Simulation summary

α-cristobalite SiO₂(101) with a single-silanol density of 4.9 nm⁻², reaction Mg-O-H* + AlMe3 → Mg-O-AlMe2* + CH4 (next cycle's ligand exchange; following O-H* + MgCp2 → O-Mg(C5H5)* + CpH and then O-Mg(C5H5)* + H2O → O-Mg(OH)* + CpH; the grafted Mg is bonded to two O and one OH of the surface), 1.63 nm² cell by transition-state theory on HSE06-D3(BJ)//r2SCAN+rVV10 (remark: r2SCAN+rVV10 missed its lab check on barriers; other bonds change too; the reference surface relaxed to a lower form; the starting fragment isn't quite the equation's; the surface rearranged as it relaxed) -> log10 of the rate constant of crossing the barrier in s⁻¹ (from the adsorbed state, 100 °C) -2.1, log10 of the rate constant of crossing the barrier in s⁻¹ (from the adsorbed state, 200 °C) 1.0, log10 of the rate constant of crossing the barrier in s⁻¹ (from the adsorbed state, 300 °C) 3.1, log10 of the rate constant of crossing the barrier in s⁻¹ (from the adsorbed state, 400 °C) 4.5